When B on C's site next to B on C's site in 3C-SiC (space group F-43m) (in its lowest form at each charge) is calculated with HSE06 (remark: not checked against measurements), the minimum principal component of the elastic dipole tensor for q = 0 (positive = expansive) is -6.8 eV, the middle principal value of the elastic dipole tensor Pij at q = 0 (positive = expands the crystal) is 21.4 eV and the largest principal value of the elastic dipole tensor in charge state 0 (positive for lattice expansion) is 21.7 eV.
We ran r²SCAN on the H_i–Ge_Al complex in alpha-alumina (in its lowest form at each charge) (remark: the supercell may bias an open shell's anisotropy; not checked against measurements) and found that its lowest principal value of the force dipole tensor at defect charge q = -1, Fermi level at the top of the valence band (positive when it dilates the crystal) is 9.2 eV, its intermediate principal value of the elastic dipole tensor (positive = expansive) for charge state -1, Fermi level at the VBM is 25.6 eV and its P1 in the -1 charge state for EF = Ev (elastic dipole principal values ordered P1 ≥ P2 ≥ P3, positive for dilatation of the crystal) is 25.6 eV.